Computed values

Crystal	Case	Functional	Remark	Trap level Et(0/-2) measured from EV of the WS2 monolayer [eV]
interstitially incorporated O close to where an amorphous HfO2 film meets a single layer of WS2	0.1 Å into the monolayer WS2 from interface 1, bonded to 1 S at charge 0, bonded to 1 H + 1 Hf at charge -2	r2SCAN+rVV10	one site in one model; the defect moves or rebonds away from this site; the same calculation in HSE06 missed its lab check	0.73